[PBEsol (partly with r2SCAN force constants) + T-matrix and Boltzmann transport] zincblende GaAs, H_As, H relaxes away from the ideal site, net defect charge +2, phonon scattering by carriers not included (remark: the same calculation in r2SCAN missed its lab check on dopants that give free carriers; the defect's scattering is probably a little low; rough, as an atom is too loosely held to be harmonic): phonon thermal conductivity at 300 K and a defect density of 1 × 10¹⁷ cm⁻³ = 35.6 W/mK, lattice component of the thermal conductivity at 300 K with 1 × 10¹⁸ defects per cm³ = 33.2 W/mK, kL (300 K, defect conc. 1e19 cm⁻³) = 23.6 W/mK, kph (300 K, defect conc. 1e20 cm⁻³) = 10.7 W/mK, phononic thermal conductivity at 300 K with 1 × 10²¹ defects per cubic centimetre = 3.39 W/mK
[optB88-vdW//rev-vdW-DF2] CoH(PF3)2(ads) on CoSi(100) with Co/Si termination (remark: the same calculation in rev-vdW-DF2 missed its lab check): energy of formation from Co(s), HF(g), PH3(g) and H2(g) = -6.05 eV
[DFT-PBEsol] alpha-Al, Pt–vacancy pair moving on the Al sublattice, path: the lowest for long-range travel (remark: this method missed its lab check): Em(ΔV/V0 = -1.5%, hydrostatic strain) = 1.101 eV, Em(ΔV/V0 = +1.5%, hydrostatic strain) = 0.969 eV, migration energy at +2% biaxial strain in the (111) plane for the most favorable orientation = 0.923 eV, migration energy at -1% strain under uniaxial stress along [100], most favorable orientation = 1.063 eV, migration energy at +1% strain under uniaxial stress along [100], most favorable orientation = 1.017 eV
[ωB97M-V//r2SCAN+rVV10] m-ZrO2(-111) surface hydroxylated with 4.5 bridge-bonded OH per nm², reaction O-H* + (O)2Zr(NMe2)2* → (O)3Zr(NMe2)* + HNMe2 (later ligand exchange; following O-H* + Zr(NMe2)4 → O-Zr(NMe2)3* + HNMe2 and then O-H* + O-Zr(NMe2)3* → (O)2Zr(NMe2)2* + HNMe2; the grafted Zr is bonded to four O of the surface), 1.33 nm² slab cell (remark: not checked against measurements; may be largely strain): energy required to desorb the gaseous product = 1.70 eV
[transition-state theory on r2SCAN+rVV10] bare W(110), reaction WCl5 → WCl5* (between the inhibitors) at a full inhibitor layer of butanethiol (bound by BuSH → C4H9* + S* + ½ H2; 2.7 per nm²), 1.48 nm² cell, gas at 10 Pa (remark: not checked against measurements; from a constrained structure, not a true saddle; the adsorbed precursor is ionized, so this holds only at about one per cell; the inhibitors move aside, over an unknown barrier; the product can fall back, so it assumes a further step that takes 1 s; the top may be a constrained point on the way into the layer; with estimated vibrations): log10 of the site-normalised net rate (s⁻¹) at 250 °C, parallel reactions not considered = 4.1, log10 of the site-normalised net rate (s⁻¹) at 400 °C, parallel reactions not considered = 2.7, log10 of the site-normalised net rate (s⁻¹) at 550 °C, parallel reactions not considered = -0.3
[B2GP-PLYP-D3(BJ)//ωB97X-D3(BJ)] gas-phase dissociative electron attachment e⁻ + EtCpH → EtCp⁻ + H, parent molecule: 1-ethylcyclopentadiene (remark: not checked against measurements): thermochemical threshold at 0 K = 1.63 eV
[r2SCAN+rVV10] As2Se3 in non-crystalline form, reaction As-As + H2O → As-OH + H-As of one molecule with one As-As bond, at one 2.57 Å bond picked for a low transition state and for a low product, with the attacked As bonded to 2 Se and 1 As, and the leaving As to 2 Se and 1 As at angles of 97° and 98° to the bond (remark: not checked against measurements; a learned potential made the glass): energy of the unreacted molecule adjacent to the bond vs. the isolated molecule and guest-free glass = -0.36 eV
[DFT-r2SCAN] AlP [#216], three-layer twin on (111), both boundaries taken together, periodic images 57 Å apart (remark: not checked against measurements; a shift away from the gap comes only from the repetition): computed BGN = -0.017 eV, ΔEv relative to the perfect crystal = 0.018 eV, conduction-band-edge shift with respect to the defect-free crystal, ΔE_CBM = 0.036 eV
[DFT-r2SCAN] amorphous gallium zinc oxide (1:1 Ga:Zn) with one O replaced by F, charge state +1, fluoride ion, bond lengths F–Ga 2.00 Å, F–Zn 2.03 and 2.06 Å (remark: a learned potential made the glass): highest harmonic wavenumber of the defect with the host atoms frozen = 377 1/cm, net Bader charge of that fluorine atom = -0.79 e
[transition-state theory on CCSD(T)//PBE0-D3(BJ)] gas-phase reaction AlI3 + H2O → AlI2(OH) + HI (remark: not checked against measurements; the saddle lies below the separated products; the reactants first form a complex; the barrier from the reactants' complex may be much higher): log10 of the pseudo-first-order rate constant in s⁻¹ at 100 Pa of co-reactant and 200 °C = 3.7, log10 of the pseudo-first-order rate constant in s⁻¹ at 100 Pa of co-reactant and 300 °C = 3.6, log10 of the pseudo-first-order rate constant in s⁻¹ at 100 Pa of co-reactant and 400 °C = 3.7
[HSE06-D3//r2SCAN+rVV10] Si(OEt)4 adsorbed on bare Si0.5Ge0.5(100), with buckled dimers (p(2×2)), coverage 0.82 per nm², intact (remark: the same calculation in r2SCAN+rVV10 missed its lab check; one random arrangement of the alloy): E_slab+ads − E_slab − E_ads,free = -1.75 eV
[CCSD(T)//PBE0-D3(BJ)] gas-phase reaction GeMe3(CF3) → GeMe2(CF3) + Me: bond dissociation enthalpy, ΔH_298 = 345.3 kJ mol⁻¹
[DD-RSH-CAM] 2H-WS2 [#194], C_S (remark: a further charge may be stable): maximum stable charge state = 0.00 e, lowest value of q among the stable charge states = -1 e
[RPBE] pseudomorphic tungsten on zirconium (0001) (remark: the same calculation in r2SCAN+rVV10 missed its lab check on wetting; the slab's magnetism may be an artefact): film growth energy per atom for ML 1 with unstrained bulk metal as the reference (negative sign = wetting) = 1.65 eV, per-atom energy of added monolayer 2 with the unstrained bulk metal as zero = 0.19 eV, per-atom energy of added monolayer 3 with the unstrained bulk metal as zero = 1.02 eV, difference in surface energy between the 1 ML-covered and clean substrate, film atoms referenced to the bulk metal = 2.87 J/m2, first-layer binding energy per atom with respect to isolated gas-phase atoms (positive if bound) = 6.01 eV, energy per film atom to move the first monolayer from on top of the substrate to just below its top layer = -0.94 eV
[r2SCAN on r2SCAN+rVV10 geometries] pristine surface of amorphous InGaZnO4, surface O atom (bonded to Ga, and to Mo of the adsorbate; 0.2 Å below the adsorbate-free surface's top heavy atom) beside intact adsorbed MoF6, surface coverage 0.86 nm⁻² (remark: one small patch, and a learned potential made the glass; partly dissociated, with a bond stretched by over 18%; a bond of the surface opens; less sure, as electrons probably drifted into a level that the hole pulls down): O Bader charge (core-hole state, incl. hole charge) = -0.63 e
[rev-vdW-DF2] Mo(110) with adsorbed MoO2(C2H5)I: Mo–H bond length in the adsorbate = 2.11 Å, C–H bond length in the adsorbate = 1.15 Å, Mo–I bond length in the adsorbate = 3.02 Å, largest Mo-O bond length inside the adsorbate = 2.25 Å
[rev-vdW-DF2] Ir(211) with adsorbed CH3CH2CHC (remark: this method missed its lab check): formation energy relative to CH4(g) and H2(g) = 2.26 eV
[r2SCAN+rVV10] clean GaP(001)-2×4 with mixed dimers, reaction P2(g) → P2* (adsorption of a growth species), periodic cell with a 2.36 nm² cross section (remark: a bond of the slab itself opens): shortest bond from the adsorbed P to the surface's Ga = 2.28 Å
[ωB97M-V without VV10//ωB97X-D3(BJ)] gaseous CoMe(CO)4, name: tetracarbonyl(methyl)cobalt (remark: not checked against measurements): isotropic static electronic polarizability = 15.2 Å³
[DFT-r2SCAN] amorphous In-Zn mixed oxide with a molar In-to-Zn ratio of 1:1, O atom (neighbours Zn at 1.96 Å (which has 4 O), In at 2.12 Å (5 O), In at 2.13 Å (5 O), In at 2.23 Å (5 O); 3.53 Å from the defect) at an O vacancy (charge +2; the missing O was bonded to 4 In; nearest metals In at 1.8 Å, In at 2.3 Å, In at 2.7 Å, In at 2.7 Å and In at 3.4 Å) (remark: not checked against measurements; a learned potential made the glass; the structure isn't a minimum in HSE06; includes a lasting rearrangement of the glass; without the cell's charged background, about 0.2 eV higher per unit of positive charge; with the core hole its sign may differ): initial-state O 1s core-level binding energy shift relative to the O average in the defect-free film = 0.37 eV, initial-state O 1s core-level shift (CLS) from the same atom's binding energy in the pristine structure = -0.46 eV
[LAK on r2SCAN geometries] amorphous In-Ga-Zn oxide (In:Ga:Zn = 10:1:1), H atom (neighbours In at 1.81 Å (which has 4 O), In at 2.14 Å (5 O), In at 2.38 Å (5 O); nearest O at 2.43 and 2.78 Å) at an O vacancy holding one H (charge -1; as H on metal; the missing O was bonded to 4 In; nearest metals In at 2.2 Å, In at 2.2 Å, In at 2.2 Å, In at 2.3 Å and In at 3.6 Å) (remark: such values missed their lab check, which had only other elements; a learned potential made the glass; it may ionize in a larger cell; metals trap two of the electrons, and in HSE06 such forms are almost never as stable as charge +1): electric quadrupole coupling constant C_Q of the ²H nucleus = 0.056 MHz, quadrupolar asymmetry = 0.30
[rev-vdW-DF2] the reaction Ni(CH2CHCH2)(Cp)* + H* → Ni(CH2CHCH2)* + CpH* on Ni/Si-terminated NiSi(010) (axes b < a < c) (remark: this method missed its lab check; the path may rise further; only an estimate, as no saddle converged): activation energy Ea (reference: reactants adsorbed separately) = 0.71 eV
[r2SCAN+rVV10] W single atom + 21.8° 5/7 tilt GB (N-N bonds) in free-standing h-BN monolayer, at the minimum-energy position: height above the mid-plane of the sheet = -1.08 Å, Bader charge on the W atom = 1.52 e, Hirshfeld magnetic moment of W = 1.70 Bohr magnetons, M_tot = 2 Bohr magnetons, nearest-neighbour W–N distance = 1.96 Å, nearest-neighbour W–B distance = 2.10 Å
[B3LYP-D4/C-PCM with no outer waters] aqueous [Mn(OH)(H2O)5]²⁺, octahedral, quintet: bond distance d(O–H) for the H with the most positive atomic charge = 0.974 Å, zero-point energy (ZPE) = 358.6 kJ mol⁻¹, Mn coordination number = 6
[r2SCAN+rVV10] BuSH adsorbed on diamond(100)-(2×1), with one H on each dimer atom, molecularly adsorbed at 0.99 per nm²: substrate deformation energy E_def,sub = 0.00 eV, adsorbate deformation energy = 0.00 eV, E_int between the deformed adsorbate and surface = -0.45 eV, nonlocal correlation contribution to the adsorption energy (dispersion) = -0.35 eV
[rev-vdW-DF2//r2SCAN+rVV10] (10-10) surface of fluorinated wurtzite-type ZnO, 11.9 F atoms/nm², ligand transfer F* + SiCl(CH3)3 → Cl* + SiF(CH3)3, which hands Cl to a top Zn atom (originally bonded to 4 F and 1 O), lateral cell area of 1.34 nm² (remark: r2SCAN+rVV10 missed its lab check on barriers; the surface is metastable, as it has a lower form): barrier height measured from the adsorbed state = 0.65 eV, transition state energy with respect to the separated reactants = 0.15 eV, activation energy of the reverse reaction, measured from the adsorbed products = 1.04 eV, overall activation energy with desorption included, taken as the largest climb from any state to a later one = 0.65 eV
[r2SCAN on HSE06 geometries] α-Al2O3, Cr_Al, charge 0, spin 3/2, about C3 symmetry, nucleus: Al with 6 O at 1.84 to 1.98 Å, 3.26 Å from the atom with the most spin, mean of 3 alike: quadrupole coupling constant CQ(²⁷Al) = 2.09 MHz, spin-up minus spin-down electron count in the atom's Voronoi cell = 0.003 electrons
[r2SCAN+rVV10] NaCl-type Al0.83Sc0.17N with Y substituting 4.17% of the cations, zero external stress, random alloy modelled by one Al38Sc8Y2N48 SQS (remark: this method missed its lab check): ΔE relative to wurtzite = 244.7 meV per formula unit
[scalar-relativistic r2SCAN] an isolated pair of neutral F and Sr atoms, lowest electronic state found, spin-unrestricted: Nα − Nβ at R = 0.45 Å = 1, Nα − Nβ at R = 0.5 Å = 1, Nα − Nβ at R = 0.6 Å = 1, Nα − Nβ at R = 0.7 Å = 1, Nα − Nβ at R = 0.8 Å = 1, Nα − Nβ at R = 0.9 Å = 1
[HSE06 on r2SCAN geometries] amorphous oxide with a metal composition of In:Ga:Zn = 1:3:2, Zn atom (bonded to 4 O; 3.96 Å from the defect) at an O vacancy holding one H (charge +1; as H on metal; the missing O was bonded to 3 Ga and 1 Zn; nearest metals Ga at 1.8 Å, Ga at 2.2 Å, Ga at 2.3 Å, Zn at 2.3 Å and Ga at 2.9 Å) (remark: such values missed their lab check; a learned potential made the glass): ⁶⁷Zn NMR quadrupolar coupling parameter C_Q = 23.4 MHz
[scalar-relativistic CCSD(T)] isolated system of one neutral germanium atom and one neutral lead atom, lowest-energy state found, with respect to the isolated atoms (remark: not checked against measurements; lacks spin-orbit coupling, which matters here): interatomic potential at 1.8 Å = 4.260 eV, interatomic potential at 2 Å = 0.397 eV, interatomic potential at 2.2 Å = -1.425 eV, interatomic potential at 2.4 Å = -2.104 eV
[PBEsol + defect scattering theory] PdAl [#198], C substituting for Pd in an off-center position (remark: not checked against measurements): specific residual resistivity (dilute limit) = 60.1 μΩ cm per at.%